Computed values

## thermal ALD of RuAl on Al-terminated RuAl(100) from RuO4, then Al(C2H5)3, doses: 10 Pa for 2 s then 100 Pa for 10 s, with 5 s purges
a mean-field microkinetic model on RPBE//rev-vdW-DF2 (worse than guessing on published processes) results
remark: this model missed its lab check; saturation is unsure, as dense layers rebuild the surface; no growth of RuAl, with solid Al2O3 favoured; that may be false, as this functional puts deposition too far uphill
net growth per cycle (GPC) of Al at 100 °C: 0.00 atoms/nm²
net growth per cycle (GPC) of Ru at 100 °C: 0.00 atoms/nm²
net growth per cycle (GPC) of Al at 200 °C: 0.00 atoms/nm²
net growth per cycle (GPC) of Ru at 200 °C: 0.00 atoms/nm²
net growth per cycle (GPC) of Al at 400 °C: 0.00 atoms/nm²
net growth per cycle (GPC) of Ru at 400 °C: 0.00 atoms/nm²

## thermal ALD of CuAl2 on Al-terminated θ-CuAl2(001) from [Cu(iPr-amd)]2, then Al(CH3)3, then H2, doses: 10 Pa for 2 s then 100 Pa for 10 s then 100 Pa for 10 s, with 5 s purges, iPr-amd: N,N'-diisopropylacetamidinate
a mean-field microkinetic model on rev-vdW-DF2 (worse than guessing on published processes) results
remark: this model missed its lab check; the precursor already loosens a ligand as it lands; the model has no sink for the precursor's carbon, so any that stays limits growth; saturation is unsure, as dense layers rebuild the surface; the cycles deposit an excess of the co-reactant's metal, with solid AlN favoured
net growth per cycle (GPC) of Al at 400 °C: 3.6 atoms/nm²
net growth per cycle (GPC) of Cu at 400 °C: 0.0066 atoms/nm²

## thermal ALD of NiAl on Al/Ni-terminated NiAl(110) from Ni(tmeda)Cl2, then Al(C2H5)3, doses: 10 Pa for 2 s then 100 Pa for 10 s, with 5 s purges, tmeda: tetramethylethylenediamine
a mean-field microkinetic model on rev-vdW-DF2 (worse than guessing on published processes) results
remark: this model missed its lab check; the model has no sink for the precursor's carbon, so any that stays limits growth; no growth of NiAl, with solid C favoured; that may be false, as this functional puts deposition too far uphill
net growth per cycle (GPC) of Al at 100 °C: 0.00 atoms/nm²
net growth per cycle (GPC) of Ni at 100 °C: 0.00 atoms/nm²

## CoAl thermal ALD on Al/Co-terminated CoAl(110) using Co(CO)3(NO) followed by AlH3(N(CH3)3), doses: 10 Pa for 2 s then 100 Pa for 10 s, with 5 s purges
a mean-field microkinetic model on RPBE//rev-vdW-DF2 (worse than guessing on published processes) results
remark: this model missed its lab check; growth from the precursor alone may be false; the model has no sink for the precursor's carbon, so any that stays limits growth; saturation is unsure, as dense layers rebuild the surface; the cycles deposit an excess of the co-reactant's metal, with solid Al2O3 favoured; the co-reactant alone keeps depositing its own metal
net growth per cycle (GPC) of Al at 200 °C: 13000 atoms/nm²
net growth per cycle (GPC) of Co at 200 °C: 0.030 atoms/nm²

## thermal ALD of Al3Ta on Al-terminated Al3Ta(110) from Ta((CH3)3CN)(N(CH3)2)3, then AlI3, then H2, doses: 10 Pa for 2 s then 100 Pa for 10 s then 100 Pa for 10 s, with 5 s purges
a mean-field microkinetic model on rev-vdW-DF2 (worse than guessing on published processes) results
remark: this model missed its lab check; growth from the precursor alone may be false; the model has no sink for the precursor's carbon, so any that stays limits growth; some by-products' volatility is assumed; saturation is unsure, as dense layers rebuild the surface; self-limited growth, off the film's composition, with solid TaC favoured; not yet steady; growth that counts as self-limited may still rise with the dose
net growth per cycle (GPC) of Al at 400 °C: 0.0061 atoms/nm²
net growth per cycle (GPC) of Ta at 400 °C: 0.69 atoms/nm²

## thermal ALD of Al3Sc on Al/Sc-terminated Al3Sc(111) from Sc(N(CH3)2)3, then AlI3, then H2, doses: 10 Pa for 2 s then 100 Pa for 10 s then 100 Pa for 10 s, with 5 s purges
a mean-field microkinetic model on r2SCAN+rVV10//rev-vdW-DF2 (worse than guessing on published processes) results
remark: this model missed its lab check; growth from the precursor alone may be false; the model has no sink for the precursor's carbon, so any that stays limits growth; saturation is unsure, as dense layers rebuild the surface; etching, with solid AlN favoured; that may be false, as this functional puts deposition too far uphill; not yet steady
net growth per cycle (GPC) of Al at 400 °C: -1.7 atoms/nm²
net growth per cycle (GPC) of Sc at 400 °C: -0.56 atoms/nm²

## thermal ALD growth of IrAl (IrH(PF3)4 → Al(N(CH3)2)3 → H2) on IrAl(110) with mixed Al/Ir termination, doses: 10 Pa for 2 s then 100 Pa for 10 s then 100 Pa for 10 s, with 5 s purges
a mean-field microkinetic model on optB88-vdW//rev-vdW-DF2 (worse than guessing on published processes) results
remark: this model missed its lab check; growth from the precursor alone may be false; no growth of IrAl, with solid IrP2 favoured; that may be false, as this functional puts deposition too far uphill; not yet steady
net growth per cycle (GPC) of Al at 200 °C: 0.011 atoms/nm²
net growth per cycle (GPC) of Ir at 200 °C: 0.00 atoms/nm²

## thermal-mode ALD of RhAl, step 1 RhH(PF3)4, step 2 Al(CH3)3, step 3 H2, on the RhAl(110) growth surface with both Al and Rh in the terminating layer, doses: 10 Pa for 2 s then 100 Pa for 10 s then 100 Pa for 10 s, with 5 s purges
a mean-field microkinetic model on r2SCAN+rVV10//rev-vdW-DF2 (worse than guessing on published processes) results
remark: this model missed its lab check; growth from the precursor alone may be false; unlimited, CVD-like growth from an endless supply of gas, off the film's composition, with solid AlP favoured; the co-reactant alone keeps depositing its own metal
net growth per cycle (GPC) of Al at 400 °C: 0.90 atoms/nm²
net growth per cycle (GPC) of Rh at 400 °C: 0.35 atoms/nm²

## thermal ALD of TiAl on Al-terminated γ-TiAl(110) from TiBr4, then AlH3(N(CH3)3), doses: 10 Pa for 2 s then 100 Pa for 10 s, with 5 s purges
a mean-field microkinetic model on rev-vdW-DF2 (worse than guessing on published processes) results
remark: this model missed its lab check; some by-products' volatility is assumed; by-products leave only because the model's crowding weakens their binding; the cycles deposit an excess of the co-reactant's metal, off the film's composition; the amount may depend on the film's assumed reach; the co-reactant alone keeps depositing its own metal
net growth per cycle (GPC) of Al at 300 °C: 220 atoms/nm²
net growth per cycle (GPC) of Ti at 300 °C: 11 atoms/nm²
net growth per cycle (GPC) of Al at 400 °C: 7400 atoms/nm²
net growth per cycle (GPC) of Ti at 400 °C: 1.0 atoms/nm²

## TiCl4/Al(CH3CH(CH2)CH3)3 thermal ALD process for Al3Ti on the Al-terminated Al3Ti(110) surface, doses: 10 Pa for 2 s then 100 Pa for 10 s, with 5 s purges
a mean-field microkinetic model on rev-vdW-DF2 (worse than guessing on published processes) results
remark: this model missed its lab check; whether it grows is reversed if a metal atom can join or leave the film with one halogen; growth, off the film's composition; the co-reactant alone keeps depositing its own metal
net growth per cycle (GPC) of Al at 100 °C: 9.6 atoms/nm²
net growth per cycle (GPC) of Ti at 100 °C: 0.44 atoms/nm²